When Ti5Pd6Sn (Immm) is calculated with r²SCAN, the density of states at the Fermi energy is 0.72 per eV per atom.
We ran r²SCAN+U on RbZnPuF6 (Imma, #74) and found that its local magnetic moment on Pu is 4.43 μ_B.
We ran r²SCAN+rVV10 on AgGaP2S6 (C2, #5) and found that its ∂Eg/∂p is -19.6 meV/GPa, its calculated band gap volume deformation potential is 0.54 eV, its calculated volume deformation potential of the minimum direct band gap is -0.50 eV and its bulk modulus B is 27.5 GPa.
When Hf6RuIr5 (P2/m, #10) is calculated with r²SCAN, the Hf 5d PDOS per atom integrated over occupied states is 2.9, the Hf 5d-band center vs. EF (occupied states) is -3.47 eV, the Ru 4d PDOS per atom integrated over occupied states is 7.4, the Ru 4d-band center vs. EF (occupied states) is -2.81 eV, the Ir 5d PDOS per atom integrated over occupied states is 7.9 and the Ir 5d-band center vs. EF (occupied states) is -3.61 eV.
We ran r²SCAN on Y2Zr2S7 (Imm2, #44) and found that its ∂Eg/∂p is -34.4 meV/GPa, its calculated band gap volume deformation potential is 3.36 eV, its calculated volume deformation potential of the minimum direct band gap is 2.73 eV and its bulk modulus B is 97.4 GPa.
We ran r²SCAN on PtCu5 (Cmmm, #65) and found that its shear modulus G is 61.5 GPa, its tensile modulus is 166 GPa, its Poisson's ratio is 0.35, its D_calc is 11.7 g/cm³, its bulk modulus B is 181 GPa and its universal anisotropy factor AU is 1.4.
We ran r²SCAN on Sn6NbOF15 (Cc) and found that its first-neighbor distance r(Nb–O) is 1.78 Å, its first-neighbor distance r(Nb–F) is 1.93 Å and its first-neighbor distance r(Sn–F) is 2.05 Å.
We ran r²SCAN on Zr5PdSb3 (P63/mcm) and found that its mean interband ε″ (800–2500 nm) is 37.
When ScCoC (C2/m, #12) is calculated with r²SCAN, the reflectance (λ = 450 nm) is 49 %, the reflectance (λ = 550 nm) is 50 %, the reflectance (λ = 633 nm) is 53 % and the reflectance (λ = 650 nm) is 54 %.
When Ca2MgAl (Fm-3m, #225) is calculated with r²SCAN, the V/N is 27.8 Å³ per atom.
We ran r²SCAN+rVV10 on La8SiAs5 (I-4, #82) and found that its calculated band-gap energy is 0.00 eV.
When KCu2H3Se2O10 (C2/m, #12) is calculated with r²SCAN, the elastic modulus c46 is 1.1 GPa.
When Na2FeSn(PO4)3 (C2, #5) is calculated with r²SCAN+U, the V/N is 12.6 Å³ per atom.
We ran r²SCAN+rVV10 shifted to the HSE06 gap on Na3Pm2TmSe6 (C2/m, #12) and found that its index of refraction at 589 nm for light polarized perpendicular to the ab-plane is 2.42, its refractive index nb at 589 nm is 2.61 and its n (E ∥ a, λ = 589 nm) is 2.61.
We ran r²SCAN on Ca3LaAl8 (R3m, #160) and found that its ωp is 4.17 eV, its Fermi-surface rms average of vF is 5.96 ×10⁵ m/s, its ρ0λ product is 17.4 ×10⁻¹⁶ Ω m², its smallest principal plasma frequency is 3.83 eV, its ħω_p (max) is 4.33 eV and its product of resistivity and electron mean free path along the most favourable axis is 16.2 ×10⁻¹⁶ Ω m².
We ran r²SCAN+rVV10 on Sr2SnBiN (P4/mmm, #123) and found that its mean atoms-in-molecules (AIM) basin volume for Sr is 19.0 Å³, its mean atoms-in-molecules (AIM) basin volume for Sn is 29.0 Å³, its mean atoms-in-molecules (AIM) basin volume for Bi is 45.7 Å³ and its mean atoms-in-molecules (AIM) basin volume for N is 16.6 Å³.
We ran r²SCAN+rVV10 on silver(I) iodide-IV and found that its bulk modulus is 18 GPa. Measurements on AgI (phase not stated) find a bulk modulus of 24 GPa.
When Ca2ScHfP4 (P2/m, #10) is calculated with r²SCAN, the volume-normalized absorption cross section of a small nanosphere in water (400–700 nm) is 20 μm²/μm³ and the volume-normalized absorption cross section of a small nanosphere in water (700–1350 nm) is 8.5 μm²/μm³.
We ran r²SCAN on Pd15Bi4Sb (P4/mmm) and found that its average net Bader charge per Pd atom is -0.21 e, its average net Bader charge per Bi atom is 0.63 e and its average net Bader charge per Sb atom is 0.62 e.
When ordered Sr0.5Ca0.5CeAs2 (P2/m, #10) is calculated with r²SCAN+rVV10, the V/N is 27.3 Å³ per atom.
When AgCoF3 (P-1, #2) is calculated with r²SCAN+U, the electron band mass is 0.51 m0.
We ran r²SCAN on FeCuSb2 (P-3m1, #164) and found that its ωp is 4.26 eV, its Fermi-surface rms average of vF is 4.98 ×10⁵ m/s, its ρ0λ product is 15.8 ×10⁻¹⁶ Ω m², its smallest principal plasma frequency is 3.76 eV, its ħω_p (max) is 4.49 eV and its product of resistivity and electron mean free path along the most favourable axis is 14.2 ×10⁻¹⁶ Ω m².
When orthorhombic-I zirconium oxide is calculated with r²SCAN, the heat of formation is -3.73 eV/atom. In the lab, ZrO2 (phase not stated) shows a formation enthalpy of -260 kcal/mol.
We ran r²SCAN on Y6RuIn2 (Pmm2) and found that its net spin moment is 0.23 μB per atom.